First-principles data

Q: What does ωB97M-V/SMD//B3LYP-D4 with no outer waters give for the aqueous conversion of [FeF3(H2O)2]⁻ (trigonal bipyramidal, quintet) to [FeF3(H2O)]⁻ (tetrahedral, quintet) (balanced by liquid water) (remark: not checked against measurements)?
A: The standard Gibbs free energy change at 25 °C is -5.4 kJ/mol.

Q: What does r2SCAN-D4/SMD//B3LYP-D4 with no outer waters give for the aqueous conversion of [In(NH3)2(OH)(H2O)3]²⁺ (distorted octahedral, singlet) to [In(NH3)2(OH)(H2O)4]²⁺ (pentagonal bipyramidal, singlet) (atom balance closed with H2O(liq)) (remark: not checked against measurements)?
A: The standard Gibbs free energy change at 25 °C is 20.0 kJ/mol.